Calculated properties

Within GGA-PBE, triclinic In3AlSc2N6 (P1) (under 5 GPa pressure) is found to have a mean atomic volume of 14 Å3/atom.